Al2Li3 in No. 166, aluminum-site iron, under +1% of biaxial strain in the (0001) plane ({111} on the underlying cubic axes), 1 in 14 / SevenNet-0 (machine-learned potential) / substitution energy E_sub: 1.09 eV
ε-InSe, 2D slab, 1 layer / PBE+D3(BJ) / energy of cleavage: 0.31 J m-2
zinc-blende InP in No. 216 / HSEsol / computed E_gap: 1.39 eV; vs expt.: band gap = 1.35 eV (sphalerite, at Γ)
ordered Hf0.5Zr0.5O2 in No. 59, neutral vacancy on the oxygen sublattice (site 2 of 4), 48-atom cell / PBE / largest host-atom relaxation distance: 0.110 angstrom
Ag4HfS4 in No. 121 / PBE / computed largest gap near EF: 1.065 eV / computed E_gap (HOMO-LUMO): 1.065 eV
SrCd in Pm-3m / PBE / average DOS within approximately ±0.4 eV of the Fermi level: 0.752 states/eV per atom
AlAs3Ga2 (010) in No. 44, 6.0 Å film / PBEsol / VBM depth below vacuum: 5.25 eV
CNbOV (11-20) in No. 160, 4.6 Å film / MACE-MPA-0 (machine-learned potential) / γ_surf: 1.84 J m-2
La3Sn in No. 221, tin-site aluminum, 1 in 8 / PET-OMAD-S (machine-learned potential) / substitution energy E_sub: 1.33 eV
Ba2S3 (110) in No. 109, 4.2 Å film / r²SCAN / VBM depth below vacuum: 4.39 eV
ordered Sr0.5Ca0.5F2 in No. 166, calcium-site indium, under -1.5% of biaxial strain in the (0001) plane ({111} on the underlying cubic axes), 1 in 4 / r²SCAN / total spin moment ms of the cell: 1 μB / max. atomic spin moment ms: 0.519 μB
BaMg2N2, (110) thin film, about 11 Å thick (on the ordered crystal's own axes) / PBE+D3(BJ) / average DOS within approximately ±0.2 eV of the Fermi level: 0.092 states/eV per atom
SiGe7 in P-43m / Tersoff (force field) / atomic volume: 22.3 Å³ per atom
K2TaNbO6 in Fm-3m, neutral O vacancy, 30-atom cell / PBE / average displacement of first-nearest-neighbor atoms away from the defect site: 0.230 angstrom / largest host-atom relaxation distance: 0.230 angstrom
ordered NbAs0.5P0.5 (100) in No. 44, 8.4 Å film / SevenNet-0 (machine-learned potential) / γ_surf: 1.95 J m-2
graphite (C) in No. 194, neutral vacancy (site 2 of 2), 36-atom cell / SCC-DFTB+LJ (tight binding) (remark: doubtful: the moment doesn't fit the electron count, so bands are partly filled on this k-mesh) / total spin moment ms of the cell: 1.63 μB / max. atomic spin moment ms: 0.389 μB
ordered Cs0.5Li1.5S in No. 164, sulfur-site arsenic, 1 in 12 / PBEsol / total spin moment ms of the cell: 1.001 μB / max. atomic spin moment ms: 0.330 μB
As2GaIn2P (010) in No. 44, 6.2 Å film / PBEsol / mean nearest-neighbour (NN) spacing: 2.517 angstrom / slab thickness between the outermost nuclei: 4.830 angstrom / closest atom–atom distance: 2.405 angstrom
CdI2-type Se2Sn, 2D slab, 1 layer / PBE+D3(BJ) / mean nearest-neighbour (NN) spacing: 2.724 angstrom / vertical distance between the top and bottom atoms: 3.198 angstrom / cell length a: 3.819 angstrom
Lu2Se3 (010) in No. 71, 5.5 Å film / r²SCAN / VBM depth below vacuum: 5.99 eV
AsIn6P4Sb in No. 8 / PET-OMAD-S (machine-learned potential) / G_VRH: 26.31 GPa / Hill Young's modulus EH: 68.39 GPa / Hill-averaged Poisson ratio: 0.300 / empirical Vickers hardness estimate: 3.973 GPa
orthorhombic perovskite NbO3Rb / PBE0@PBE / computed largest gap near EF: 4.903 eV / computed E_gap (HOMO-LUMO): 4.903 eV
baddeleyite-type HfO2, neutral vacancy on the oxygen sublattice (3-fold site), 24-atom cell / AM05 / computed largest gap near EF: 2.753 eV / computed E_gap (HOMO-LUMO): 0.986 eV; vs expt.: undoped HfO2 (monoclinic, P21/c): band gap = 5.8 eV
Cu4ScY3 in No. 229 / r²SCAN / average DOS within approximately ±0.4 eV of the Fermi level: 0.639 states/eV per atom / G_VRH: 37.20 GPa / Hill Young's modulus EH: 96.39 GPa / highest Gamma-point phonon wavenumber of the calculated cell: 176.4 cm⁻¹ / Hill-averaged Poisson ratio: 0.295 / longitudinal wave speed cL in a polycrystal: 4.651 km s⁻¹